DFT results

Formula & Space group & Method & Result \\
\hline
Ag$_{3}$La$_{4}$Si & P4/mmm, No. 123 & DFT (r2SCAN) & wavelength of the dip in R(λ) 670 nm; dip reflectivity R$_{dip}$ 49 % \\
Mn(OH)Cl & Pnma & hybrid DFT (HSE06) & calculated energy gap 4.72 eV \\
InRhNiMn & F$\bar{4}$3m, No. 216 & DFT (r2SCAN) & N(E$_{F}$) 0.27 per eV per atom \\
EuAu5 & P6/mmm & DFT (r2SCAN) & CIELAB lightness L* 80; CIELAB a* 3; b* value 11; CIELAB chroma C* 12 \\
C$_{18}$H$_{18}$N$_{2}$O$_{2}$ & P$\bar{1}$, No. 2 & r²SCAN+rVV10 & occupation n_2p per C atom 2.8; mean energy of the filled carbon 2p states measured from the valence band edge -4.82 eV; occupation n_1s per H atom 0.7; mean energy of the filled hydrogen 1s states measured from the valence band edge -5.55 eV; occupation n_2p per O atom 4.7; mean energy of the filled oxygen 2p states measured from the valence band edge -3.11 eV \\
SnScBa & P4/nmm, No. 129 & DFT (r2SCAN) & N_5d(E$_{F}$) of Ba in states/(eV·Ba atom) 0.23; N_3d(E$_{F}$) of Sc in states/(eV·Sc atom) 0.31; N_5s(E$_{F}$) of Sn in states/(eV·Sn atom) 0.003; N_5p(E$_{F}$) of Sn in states/(eV·Sn atom) 0.044 \\
Ni$_{12}$Fe$_{3}$Si & P4/mmm, No. 123 & DFT (r2SCAN) & formation energy -0.20 eV per atom \\
Pa$_{4}$Na$_{3}$RbO$_{12}$ & Im$\bar{3}$, No. 204 & DFT (r2SCAN) & CBM effective mass 5.10 m_e \\
VRbCs$_{2}$F$_{6}$ & R$\bar{3}$m, No. 166 & r²SCAN+U & average volume per atom 19.7 A^3/atom \\
BaO$_{4}$ & P2$_{1}$/c, No. 14 & DFT (r2SCAN) & single-crystal elastic constant C44 13.3 GPa; single-crystal elastic constant C55 21.6 GPa; single-crystal elastic constant C66 11.2 GPa; single-crystal elastic constant C15 0.6 GPa; single-crystal elastic constant C25 5.9 GPa; single-crystal elastic constant C35 2.8 GPa \\
Cu3ZnGe & P-1 & DFT (r2SCAN) & width of the hyperbolic region 0.00 eV; average interband contribution to Im(ε) in the 800–2500 nm range 61 \\
Sn$_{3}$Ni$_{2}$Ca$_{3}$ & C2/m, No. 12 & DFT (r2SCAN) & absorption cross section per particle volume (C$_{abs}$/V) for a small sphere immersed in water, 400 to 700 nm 23 μm²/μm³; absorption cross section per particle volume (C$_{abs}$/V) for a small sphere immersed in water, 700 to 1350 nm 7.0 μm²/μm³ \\